## ScHf<sub>4</sub>Fe<sub>5</sub> intermetallic (P4/mmm)
DFT-r2SCAN results
Hf–Fe nearest-neighbor distance: 2.64 angstrom
Sc–Fe nearest-neighbor distance: 2.74 angstrom

## cerium niobium oxide (Ce<sub>4</sub>NbO<sub>10</sub>) (R-3m)
r²SCAN+U results
Nb–O nearest-neighbor distance: 1.96 angstrom
Ce–O nearest-neighbor distance: 2.33 angstrom

## sodium lithium copper oxide (NaLiCu<sub>2</sub>O<sub>4</sub>) (Cm)
DFT-r2SCAN results
Cu–O nearest-neighbor distance: 1.81 angstrom
Li–O nearest-neighbor distance: 1.87 angstrom
Na–O nearest-neighbor distance: 2.25 angstrom

## RbSrZnBr5 (C2/c)
r²SCAN+rVV10 results
Zn–Br nearest-neighbor distance: 2.41 angstrom
Sr–Br nearest-neighbor distance: 2.90 angstrom
Rb–Br nearest-neighbor distance: 3.28 angstrom

## Ba<sub>4</sub>As<sub>2</sub>O (I4mm)
r²SCAN+rVV10 results
Ba–O nearest-neighbor distance: 2.57 angstrom
Ba–As nearest-neighbor distance: 3.19 angstrom

## C<sub>3</sub>H<sub>9</sub>Cl<sub>2</sub>CuNO<sub>2</sub> (P2<sub>1</sub>/c)
r²SCAN+rVV10 results
H–O nearest-neighbor distance: 0.98 angstrom
H–C nearest-neighbor distance: 1.09 angstrom
C–O nearest-neighbor distance: 1.26 angstrom
N–C nearest-neighbor distance: 1.32 angstrom
Cu–O nearest-neighbor distance: 1.96 angstrom
H–Cl nearest-neighbor distance: 2.14 angstrom

## SrFeCmRuO<sub>6</sub> (Pc)
r²SCAN+U results
Ru–O nearest-neighbor distance: 1.95 angstrom
Fe–O nearest-neighbor distance: 2.00 angstrom
nearest-neighbour distance d(Cm–O): 2.34 angstrom
Sr–O nearest-neighbor distance: 2.44 angstrom

## V2O3F (Amm2)
r²SCAN+U results
V–O nearest-neighbor distance: 1.76 angstrom
V–F nearest-neighbor distance: 2.03 angstrom

## Ti8Pt3Ag (P4/mmm)
DFT-r2SCAN results
Ti–Pt nearest-neighbor distance: 2.72 angstrom
distance between nearest titanium atoms: 2.77 angstrom
Ti–Ag nearest-neighbor distance: 2.87 angstrom

## TlCuPaS3 (Cmcm)
DFT-r2SCAN results
Cu–S nearest-neighbor distance: 2.31 angstrom
Pa–S nearest-neighbor distance: 2.74 angstrom
Tl–S nearest-neighbor distance: 3.28 angstrom

## Ba2BiOsO6 (R-3)
DFT-r2SCAN results
Os–O nearest-neighbor distance: 1.97 angstrom
Bi–O nearest-neighbor distance: 2.31 angstrom
Ba–O nearest-neighbor distance: 2.77 angstrom

## BaPd<sub>3</sub>Sn<sub>2</sub> intermetallic (P6mm)
DFT-r2SCAN results
Pd–Sn nearest-neighbor distance: 2.70 angstrom
Ba–Pd nearest-neighbor distance: 3.31 angstrom

## lanthanum platinum aluminum germanide (LaPtAlGe) (Cmcm)
DFT-r2SCAN results
Pt–Ge nearest-neighbor distance: 2.47 angstrom
Pt–Al nearest-neighbor distance: 2.53 angstrom
La–Ge nearest-neighbor distance: 3.27 angstrom

## SrMg<sub>2</sub>Zn<sub>2</sub>Ga<sub>2</sub> intermetallic (R-3m)
DFT-r2SCAN results
Zn–Ga nearest-neighbor distance: 2.54 angstrom
Mg–Zn nearest-neighbor distance: 2.84 angstrom
Sr–Ga nearest-neighbor distance: 3.41 angstrom

## Y<sub>4</sub>Mg<sub>3</sub> intermetallic (I4/mmm)
DFT-r2SCAN results
distance between nearest magnesium atoms: 3.08 angstrom
Y–Mg nearest-neighbor distance: 3.35 angstrom

## C<sub>34</sub>H<sub>32</sub>Cl<sub>4</sub>CuN<sub>6</sub>O<sub>2</sub> (P-1)
r²SCAN+rVV10 results
N–Cu nearest-neighbor distance: 1.98 angstrom
Cu–Cl nearest-neighbor distance: 2.26 angstrom